DFT (r2SCAN) gives the (10-14) surface of Sc2BiS (R-3m) a work function Φ of 3.60 eV.

DFT (r2SCAN) predicts that LiSrAsO₄ (P6₃, no. 173) has a B_0 of 65 GPa.

Boltzmann equation in r2SCAN predicts that Sr₆YAl(BO₃)₆ (R-3, no. 148) has a r2SCAN BTE coherent share of κ_lat at 300 K of 16.10 %, a ratio of maximum to minimum directional lattice thermal conductivity at 300 K from the Boltzmann transport equation with the r2SCAN functional of 1.12, a lattice thermal conductivity along the least conductive direction at 300 K (BTE, r2SCAN) of 2.30 W m-1 K-1, an average phonon linewidth-to-frequency ratio at 300 K from the Boltzmann transport equation with r2SCAN of 2.30 % and an orientationally averaged κ_lat at 300 K from r2SCAN of 2.39 W m-1 K-1.

DFT (r2SCAN) gives the (10-13) face of Sc₂TaB₆ (P6/mmm, no. 191) a work function Φ of 3.98 eV.

DFT (r2SCAN) predicts that Sc3Ni2Os4 (C2/m) has a net magnetization of 0.00 Bohr magnetons per atom.

DFT (r2SCAN) gives BaNi₄F₁₂ (Im-3, no. 204) a B_0 of 48 GPa.

r2SCAN+rVV10 predicts that CuIn (P6₃/mmc, no. 194) has a volume per atom of 18.3 A^3/atom.

hybrid DFT (HSE06) gives Cu3GeS4 (I-42m) a theoretical E_gap of 0.00 eV.

r2SCAN+rVV10 predicts that Si₂O₃Se (Ima2, no. 46) has a frequency of the highest optical mode at q = 0 neglecting LO–TO splitting of 1139 cm^-1, a wavenumber of the most intense Raman band in the 120–400 cm⁻¹ region of 287 cm^-1, a scattering efficiency S of the strongest band at Raman shifts from 120 to 400 cm⁻¹ of 125.6 10⁻⁹ per cm and steradian, an integrated intensity of the strongest Raman peak between 120 and 400 cm⁻¹ relative to the whole spectrum of 45 % and a total Raman scattering efficiency in the 120–400 cm⁻¹ range (excluding LO modes) of 184.3 10⁻⁹ per cm and steradian.

DFT (r2SCAN) gives the (112) surface of CuAu-ordered CuGaS2 (P-4m2) a surface energy per unit area of 0.54 J/m².

hybrid DFT (HSE06) gives Pt₂TiO₆ (Pbcn, no. 60) a theoretical E_gap of 2.72 eV.

r2SCAN, from the Fermi surface predicts that Cu₂Si (Fm-3m, no. 225) has a mean intraband plasma frequency of 9.22 eV.